First-principles data

[PBEsol] Ru4PtNi (space group Pm), Pm order: cell volume per atom = 13.2 Å³ per atom